Simulation summary

r2SCAN predicts that PdAgAuSe in Amm2 (1 + 1 superlattice) has an electronic DOS in a window of about ±0.4 eV centered on the Fermi energy of 0.270 states/eV per atom.
r2SCAN predicts that post-perovskite MgSiO$_3$ has an average electron effective mass of 0.39 m₀.
OFR2 predicts that Gd$_2$SbO$_2$ in #139 has an electronic DOS in a window of about ±0.4 eV centered on the Fermi energy of 0.147 states/eV per atom, a degree of spin polarisation around E$_F$ of -5.12 % and a largest on-site spin moment of 6.641 Bohr magnetons.
HSE06 predicts that LaScAg2Cd2P4 in P3m1 (2 + 2 superlattice) has a volume of 21 Å³ per atom.